Simulation summary

Compound	Case	Method	Hirshfeld atomic charge on rhodium in reactant 1 [e]	Length of the bromine–hydrogen bond that reacts in the second reactant [angstrom]	Mayer bond order of the reacting Br-H bond in the second reactant	Hirshfeld charge of the bromine atom in the second reactant [e]
the gas-phase oxidative addition Rh(C2H4)(acac) + HBr → RhH(C2H4)(acac)Br	acac: acetylacetonate	ωB97X-D3(BJ)	0.33	1.42	0.99	-0.10